tetragonal Ta₄AlGe (space group I422), (100) surface plane, 6.2 Å film by HSE06 -> workfunction 3.77 eV
LaRu₂Sb₂, film, in (101) orientation,, about 8 Å thick (on the ordered crystal's own axes), with As for the outermost Sb by r²SCAN (remark: doubtful) -> workfunction 4.53 eV
orthorhombic NbWMo₂ (space group Immm), (100) surface plane, 11.1 Å film by optB88-vdW -> workfunction 4.08 eV
BaPtAuBi2, (100) film, about 10 Å thick (on the ordered crystal's own axes), with Sb for the outermost Bi by HSE06 -> workfunction 3.78 eV
2H-Ag, (101̄1) surface plane, 4.4 Å film by r²SCAN -> workfunction 4.49 eV [lab value: Ag (Fm-3m): work function 4.64 eV]
tetragonal Ni₂CuIn (space group I4/mmm), (100) surface plane, 3.8 Å film by optB88-vdW (remark: doubtful) -> workfunction 4.66 eV
cubic TiNb₂Mo (space group Fm3̄m), (110) surface plane, 9.1 Å film by r2SCAN+SOC -> workfunction 4.45 eV
ZrTiSi, film, in (001) orientation,, about 7 Å thick (on the ordered crystal's own axes), with Hf for the outermost Zr by MS-PBEl -> workfunction 3.17 eV
Hf₃Ti₂Se₁₀, ultrathin sheet by WC -> workfunction 5.33 eV
inverse Heusler Mn₂CoGa, (110) surface plane, 4.0 Å film by HISS -> workfunction 3.86 eV
rhombohedral V₆Mo (space group R3̄), (112̄0) surface plane, 11.1 Å film by r²SCAN -> workfunction 4.15 eV
tetragonal LaPdZnGe₂ (space group I4̄m2), (100) surface plane, 8.4 Å film by PBEsol -> workfunction 3.86 eV
tetragonal Ag₈In (space group I4/mmm), (100) surface plane, 17.3 Å film by r²SCAN -> workfunction 4.10 eV
trigonal Ti₃TaAl₂C₂ (space group P3m1), (112̄0) surface plane, 4.6 Å film by optB88-vdW -> workfunction 3.86 eV
SrPtGe (space group P213), (001) surface, 9.9 Å film by HISS -> workfunction 3.32 eV
hexagonal HfPtAl (space group P6̄2m), (101̄0) surface plane, 12.3 Å film by r²SCAN -> workfunction 4.04 eV
tetragonal Ir₄Co₅ (space group I4/mmm), (110) surface plane, 11.0 Å film by PBEsol -> workfunction 5.19 eV
Pd5In2Ge (space group Pbam), (100) surface, 5.6 Å film by v2-sregTM -> workfunction 4.57 eV
tetragonal MoRuAl (space group I4mm), (110) surface plane, 6.2 Å film by PBEsol -> workfunction 4.53 eV
orthorhombic NbPtSi (space group Pnma), (010) surface plane, 5.7 Å film by HSE06 -> workfunction 4.56 eV
tetragonal La₂Sc₂Bi₂P (space group I4/mmm), (100) surface plane, 4.8 Å film by PBEsol -> workfunction 3.07 eV
LaAg2Zn2 (space group I4/mmm), (100) surface, 8.5 Å film by r2SCAN+SOC -> workfunction 3.52 eV
Ba8CuGa2 (space group C2/m), (110) surface, 10.8 Å film by vdW-DF3-opt2 -> workfunction 2.46 eV
Ag3Sn, (0001) film, about 7 Å thick, with Bi for the outermost Sn by LDA (remark: doubtful) -> workfunction 4.61 eV